Computed values

With r2SCAN and r2SCAN+rVV10, we obtain for NaGaCl4 (P212121, #19) a static k value of 5.9.
Calculations on ZrGeTe4 (Cmc21, #36) with r2SCAN and r2SCAN+rVV10 yield a static k value of 16.7.
With DFT (r2SCAN), we obtain for Y2GeO5 (C2/c, #15) a static k value of 11.6.
Calculations on In3CrF6 (R-3) with r2SCAN+U and HSE06 yield a static k value of 29.9.
Calculations on KLi2(OH)3 (P21/m, #11) with r2SCAN and r2SCAN+rVV10 yield a static k value of 7.7.
Calculations on Sr2CuO2Cl (R-3m, #166) with DFT (r2SCAN) yield a static k value of 7.3.
Calculations on Gd(SO4)F (Pnma) with r2SCAN and HSE06 yield a static k value of 8.0.
Calculations on AgBiS2 (R-3m, #166) with DFT (r2SCAN) yield a static k value of 88.2.
With r2SCAN and r2SCAN+rVV10, we obtain for BaSr2As4 (Fdd2, #43) a static k value of 15.9.
With DFT (r2SCAN), we obtain for Na3Ca2BiO6 (Fddd, #70) a static k value of 10.5.
Calculations on ordered SrSe0.75S0.25 (R-3m, #166) with r2SCAN and r2SCAN+rVV10 yield a static k value of 10.2.
With r2SCAN and r2SCAN+rVV10, we obtain for Ba6PtS5 (C2/m, #12) a static k value of 13.1.